When CuZn2GaS4 (Pmn21) (temperature: 300) is calculated with Boltzmann equation in r2SCAN, the mean lattice thermal conductivity in r2SCAN at 300 K is 15.0 W/(m K), the lattice thermal conductivity in its worst direction at 300 K by the Boltzmann equation in r2SCAN is 14.61 W/(m K), the ratio of the best direction's lattice thermal conductivity to the worst's at 300 K by the Boltzmann equation in r2SCAN is 1.07, the mean width of the phonons, as a share of their frequency, at 300 K by the Boltzmann equation in r2SCAN is 2.4 % and the share of the lattice thermal conductivity that is tunnelling between modes at 300 K by the Boltzmann equation in r2SCAN is 1 %.

When BaGe7P12 (R-3) is calculated with Boltzmann equation in r2SCAN, the mean lattice thermal conductivity in r2SCAN at 300 K is 3.71 W/(m K).

When lithium orthotitanate (Li4TiO4) (Cmcm) (temperature: 300) is calculated with Boltzmann equation in r2SCAN, the mean lattice thermal conductivity in r2SCAN at 300 K is 10.2 W/(m K), the lattice thermal conductivity in its worst direction at 300 K by the Boltzmann equation in r2SCAN is 8.36 W/(m K), the ratio of the best direction's lattice thermal conductivity to the worst's at 300 K by the Boltzmann equation in r2SCAN is 1.46, the mean width of the phonons, as a share of their frequency, at 300 K by the Boltzmann equation in r2SCAN is 2.1 % and the share of the lattice thermal conductivity that is tunnelling between modes at 300 K by the Boltzmann equation in r2SCAN is 7 %.

As measured, BAs (zincblende, F-43m) has a thermal conductivity of 1300 W/(m K) (single crystal, 298 K). When wurtzite boron arsenide (P6_3mc) (temperature: 300) is calculated with Boltzmann equation in r2SCAN, the mean lattice thermal conductivity in r2SCAN at 300 K is 1073.3 W/(m K), the lattice thermal conductivity in its worst direction at 300 K by the Boltzmann equation in r2SCAN is 884.94 W/(m K), the ratio of the best direction's lattice thermal conductivity to the worst's at 300 K by the Boltzmann equation in r2SCAN is 1.32, the mean width of the phonons, as a share of their frequency, at 300 K by the Boltzmann equation in r2SCAN is 0.0 % and the share of the lattice thermal conductivity that is tunnelling between modes at 300 K by the Boltzmann equation in r2SCAN is 0.0 %.